Computed values

Ti$_{2}$WRh, (110) film, around 9 angstroms thick, outermost titanium swapped out for zirconium by r2SCAN => WF 4.20 eV